* Cd1 Po4 Sn1 Tl2 (space group I4̄2m, No. 121): r2SCAN+rVV10 n-type DOS effective mass 0.35 m_0, effective density of states in the conduction band at 300 K 5.3e+18 per cm³, splitting between the lowest and second-lowest conduction bands 1.81 eV, mh 0.36 m_0, mh* (DOS) 0.43 m_0, effective density of states in the valence band at 300 K 7e+18 per cm³
* Ba2 Cr2 O6 Sr1 (space group I4/mmm, No. 139): r2SCAN+U n-type DOS effective mass 1.7 m_0, effective density of states in the conduction band at 300 K 5.5e+19 per cm³, ΔE to next CB (same spin) 2.25 eV, mh 4.0 m_0, mh* (DOS) 5.1 m_0, effective density of states in the valence band at 300 K 2.9e+20 per cm³
* Tl2SnBr6 (space group I4/m): r2SCAN+rVV10 n-type DOS effective mass 0.48 m_0, effective density of states in the conduction band at 300 K 8.4e+18 per cm³, splitting between the lowest and second-lowest conduction bands 3.71 eV, mh 1.3 m_0, mh* (DOS) 2.0 m_0, effective density of states in the valence band at 300 K 7e+19 per cm³
* Ca1 O7 P2 Pd1 (space group Imma, No. 74): r²SCAN n-type DOS effective mass 6.6 m_0, effective density of states in the conduction band at 300 K 4.3e+20 per cm³, splitting between the lowest and second-lowest conduction bands 0.21 eV, mh 0.94 m_0, mh* (DOS) 5.7 m_0, effective density of states in the valence band at 300 K 3.4e+20 per cm³
* Ca2 N2 Ni1 (space group I4/mmm, No. 139): r²SCAN n-type DOS effective mass 9.2 m_0, effective density of states in the conduction band at 300 K 7e+20 per cm³, ΔE to next CB (same spin) 0.00 eV, mh 1.0 m_0, mh* (DOS) 1.3 m_0, effective density of states in the valence band at 300 K 3.9e+19 per cm³
* Co1 F8 Li6 (space group Fm3̄m, No. 225): r2SCAN+U n-type DOS effective mass 33 m_0, effective density of states in the conduction band at 300 K 4.8e+21 per cm³, ΔE to next CB (same spin) 1.37 eV, mh* (DOS) 33 m_0, effective density of states in the valence band at 300 K 4.8e+21 per cm³, ΔE to next VB (same spin) 0.00 eV
* Ca1 Ge1 O12 S3 (space group R3c, No. 161): r²SCAN n-type DOS effective mass 0.45 m_0, effective density of states in the conduction band at 300 K 7.6e+18 per cm³, splitting between the lowest and second-lowest conduction bands 3.04 eV, mh 10 m_0, mh* (DOS) 13 m_0, effective density of states in the valence band at 300 K 1.1e+21 per cm³
* Ag1 F8 Ga1 Hg2 (space group C2/m, No. 12): r²SCAN n-type DOS effective mass 0.53 m_0, effective density of states in the conduction band at 300 K 9.6e+18 per cm³, splitting between the lowest and second-lowest conduction bands 2.54 eV, mh 3.7 m_0, mh* (DOS) 11 m_0, effective density of states in the valence band at 300 K 9.4e+20 per cm³
* As1 Mg1 Na1 O4 (space group Pnma, No. 62): r²SCAN n-type DOS effective mass 0.45 m_0, effective density of states in the conduction band at 300 K 7.5e+18 per cm³, splitting between the lowest and second-lowest conduction bands 1.24 eV, mh 6.3 m_0, mh* (DOS) 13 m_0, effective density of states in the valence band at 300 K 1.2e+21 per cm³
* C₂₆H₂₂MnN₁₂ (space group P1̄, No. 2): r2SCAN+rVV10 n-type DOS effective mass 5.6 m_0, effective density of states in the conduction band at 300 K 3.3e+20 per cm³, ΔE to next CB (same spin) 0.07 eV, energy distance to the bottom of the conduction band of opposite spin 0.11 eV, mh* (DOS) 11 m_0, effective density of states in the valence band at 300 K 9e+20 per cm³
* C15H10BrClO3S (space group P-1): r2SCAN+rVV10 n-type DOS effective mass 7.8 m_0, effective density of states in the conduction band at 300 K 5.4e+20 per cm³, splitting between the lowest and second-lowest conduction bands 0.01 eV, mh 5.5 m_0, mh* (DOS) 5.5 m_0, effective density of states in the valence band at 300 K 3.2e+20 per cm³
* Ag1 As1 Ba1 Te3 (space group P2₁/m, No. 11): r2SCAN+rVV10 n-type DOS effective mass 0.60 m_0, effective density of states in the conduction band at 300 K 1.2e+19 per cm³, splitting between the lowest and second-lowest conduction bands 0.49 eV, mh 0.62 m_0, mh* (DOS) 0.90 m_0, effective density of states in the valence band at 300 K 2.1e+19 per cm³
* Al1 Ba1 O6 Os1 (space group P312, No. 149): r²SCAN n-type DOS effective mass 13 m_0, effective density of states in the conduction band at 300 K 1.2e+21 per cm³, ΔE to next CB (same spin) 0.03 eV, mh 4.8 m_0, mh* (DOS) 4.2 m_0, effective density of states in the valence band at 300 K 2.1e+20 per cm³
* Bi1 Ca1 F6 K1 (space group P6̄, No. 174): r²SCAN n-type DOS effective mass 4.3 m_0, effective density of states in the conduction band at 300 K 2.2e+20 per cm³, splitting between the lowest and second-lowest conduction bands 0.19 eV, mh 6.1 m_0, mh* (DOS) 5.4 m_0, effective density of states in the valence band at 300 K 3.1e+20 per cm³
* H5 K3 Zn1 (space group I4/mcm, No. 140): r²SCAN n-type DOS effective mass 1.9 m_0, effective density of states in the conduction band at 300 K 6.7e+19 per cm³, splitting between the lowest and second-lowest conduction bands 0.00 eV, mh 2.5 m_0, mh* (DOS) 2.3 m_0, effective density of states in the valence band at 300 K 8.6e+19 per cm³
* Cl6 Gd1 K2 Na1 (space group Fm3̄m, No. 225): r2SCAN+rVV10 n-type DOS effective mass 24 m_0, effective density of states in the conduction band at 300 K 2.9e+21 per cm³, ΔE to next CB (same spin) 0.07 eV, energy distance to the bottom of the conduction band of opposite spin 0.99 eV, mh 2.3 m_0, mh* (DOS) 8.7 m_0
* C14H16CuN6S2 (space group Cmc21): r2SCAN+rVV10 n-type DOS effective mass 9.2 m_0, effective density of states in the conduction band at 300 K 7e+20 per cm³, ΔE to next CB (same spin) 0.00 eV, energy distance to the bottom of the conduction band of opposite spin 1.84 eV, mh 2.9 m_0, mh* (DOS) 1.9 m_0
* Y3In2Ga3O12 (space group Ia-3d): r²SCAN n-type DOS effective mass 0.34 m_0, effective density of states in the conduction band at 300 K 5e+18 per cm³, splitting between the lowest and second-lowest conduction bands 1.42 eV, mh 4.8 m_0, mh* (DOS) 7.4 m_0, effective density of states in the valence band at 300 K 5e+20 per cm³
* Cu1 F6 Fe1 (space group R3̄, No. 148): r2SCAN+U n-type DOS effective mass 7.5 m_0, effective density of states in the conduction band at 300 K 5.2e+20 per cm³, ΔE to next CB (same spin) 0.20 eV, energy distance to the bottom of the conduction band of opposite spin 2.10 eV, mh 2.8 m_0, mh* (DOS) 4.5 m_0
* O6 Sb1 Sr1 Te1 (space group P3̄1c, No. 163): r²SCAN n-type DOS effective mass 1.4 m_0, effective density of states in the conduction band at 300 K 4e+19 per cm³, ΔE to next CB (same spin) 0.00 eV, mh 5.1 m_0, mh* (DOS) 11 m_0, effective density of states in the valence band at 300 K 8.6e+20 per cm³
* KCaMnBr5 (space group C2/c): r2SCAN+U+rVV10 n-type DOS effective mass 1.3 m_0, effective density of states in the conduction band at 300 K 3.7e+19 per cm³, ΔE to next CB (same spin) 0.02 eV, mh 4.0 m_0, mh* (DOS) 3.6 m_0, effective density of states in the valence band at 300 K 1.7e+20 per cm³
* C₁₂H₂₀Cl₂N₂O₂Pd (space group P2₁, No. 4): r2SCAN+rVV10 n-type DOS effective mass 13 m_0, effective density of states in the conduction band at 300 K 1.2e+21 per cm³, splitting between the lowest and second-lowest conduction bands 0.00 eV, mh 21 m_0, mh* (DOS) 15 m_0, effective density of states in the valence band at 300 K 1.4e+21 per cm³
* Ca1 Si1 Sr1 (space group Pnma, No. 62): r²SCAN n-type DOS effective mass 0.39 m_0, effective density of states in the conduction band at 300 K 6e+18 per cm³, splitting between the lowest and second-lowest conduction bands 0.67 eV, mh 0.80 m_0, mh* (DOS) 2.0 m_0, effective density of states in the valence band at 300 K 7.3e+19 per cm³
* C32H32N2O4Zn (space group C2): r2SCAN+rVV10 n-type DOS effective mass 9.1 m_0, effective density of states in the conduction band at 300 K 6.9e+20 per cm³, splitting between the lowest and second-lowest conduction bands 0.07 eV, mh 14 m_0, mh* (DOS) 9.4 m_0, effective density of states in the valence band at 300 K 7.2e+20 per cm³
* Cl8 Na3 Sn1 Tl3 (space group R3̄m, No. 166): r2SCAN+rVV10 n-type DOS effective mass 0.59 m_0, effective density of states in the conduction band at 300 K 1.1e+19 per cm³, splitting between the lowest and second-lowest conduction bands 0.61 eV, mh 3.5 m_0, mh* (DOS) 9.1 m_0, effective density of states in the valence band at 300 K 6.9e+20 per cm³
* Na3 Pu1 Sc2 Te6 (space group C2/m, No. 12): r2SCAN+rVV10 n-type DOS effective mass 9.8 m_0, effective density of states in the conduction band at 300 K 7.7e+20 per cm³, ΔE to next CB (same spin) 0.02 eV, mh 0.57 m_0, mh* (DOS) 0.82 m_0, effective density of states in the valence band at 300 K 1.9e+19 per cm³
* AcCuPuO6 (space group C2): r²SCAN n-type DOS effective mass 18 m_0, effective density of states in the conduction band at 300 K 1.8e+21 per cm³, ΔE to next CB (same spin) 0.10 eV, mh 7.0 m_0, mh* (DOS) 11 m_0, effective density of states in the valence band at 300 K 9.6e+20 per cm³
* Bi1 Ca1 Cl1 O2 (space group P2₁/m, No. 11): r²SCAN n-type DOS effective mass 1.8 m_0, effective density of states in the conduction band at 300 K 6.1e+19 per cm³, splitting between the lowest and second-lowest conduction bands 0.38 eV, mh 2.1 m_0, mh* (DOS) 2.8 m_0, effective density of states in the valence band at 300 K 1.2e+20 per cm³
* Ba1 F6 Si1 (space group R3̄m, No. 166): r²SCAN n-type DOS effective mass 0.69 m_0, effective density of states in the conduction band at 300 K 1.4e+19 per cm³, splitting between the lowest and second-lowest conduction bands 0.92 eV, mh 4.4 m_0, mh* (DOS) 8.4 m_0, effective density of states in the valence band at 300 K 6.1e+20 per cm³
* Co3 F8 Zn1 (space group C222, No. 21): r2SCAN+U n-type DOS effective mass 2.3 m_0, effective density of states in the conduction band at 300 K 9e+19 per cm³, ΔE to next CB (same spin) 0.07 eV, energy distance to the bottom of the conduction band of opposite spin 0.05 eV, mh* (DOS) 21 m_0, effective density of states in the valence band at 300 K 2.4e+21 per cm³
* Ba1 P1 (space group Pbca, No. 61): r2SCAN+rVV10 n-type DOS effective mass 1.1 m_0, effective density of states in the conduction band at 300 K 3e+19 per cm³, splitting between the lowest and second-lowest conduction bands 0.00 eV, mh 1.1 m_0, mh* (DOS) 1.1 m_0, effective density of states in the valence band at 300 K 3e+19 per cm³
* O1 Rb6 Te2 (space group P3̄m1, No. 164): r2SCAN+rVV10 n-type DOS effective mass 0.32 m_0, effective density of states in the conduction band at 300 K 4.5e+18 per cm³, splitting between the lowest and second-lowest conduction bands 1.79 eV, mh 19 m_0, mh* (DOS) 20 m_0, effective density of states in the valence band at 300 K 2.3e+21 per cm³